Simulation summary

## wurtzite aluminium arsenide, neutral arsenic vacancy (VAs), supercell of 36 atoms, under aluminum-rich conditions
PET-OMat-S (machine-learned potential) results
formation energy: 2.77 eV

## gallium(III) phosphide in R3̄m, neutral gallium-on-phosphorus antisite defect (GaP), supercell of 28 atoms, under gallium-rich conditions
PET-OMat-S (machine-learned potential) results
formation energy: 0.96 eV

## alpha-trizinc diphosphide, neutral phosphorus vacancy (VP) (site 3 of 3), supercell of 40 atoms, under phosphorus-rich conditions
GGA-PBEsol results
remark: doubtful: it includes the strain energy of another functional's geometry
formation energy: 2.73 eV

## Na₃LiAl₄O₈ in C2, neutral aluminum vacancy (VAl) (site 1 of 3), pure-element reservoirs, 32-atom supercell
rSCAN results
remark: doubtful: it includes the strain energy of another functional's geometry
formation energy: 13.10 eV

## C4Si in R-3m, neutral Si vacancy, 70-atom cell, C-rich
r²SCAN results
formation energy: 6.11 eV

## Cu2CoSnS4 in I-42m, neutral Sn interstitial, 32-atom cell, from the pure elements
r²SCAN results
remark: doubtful: it includes the strain energy of another functional's geometry
formation energy: 3.86 eV

## CdZnTe₂ in R3m, neutral cadmium vacancy (VCd), pure-element reservoirs, 28-atom supercell
GGA-PBE results
formation energy: 2.32 eV

## Ti₃Se₄ in P6₃/m, neutral selenium vacancy (VSe) (4-fold site), supercell of 28 atoms, under selenium-rich conditions
r²SCAN results
remark: doubtful: it includes the strain energy of another functional's geometry
formation energy: 3.98 eV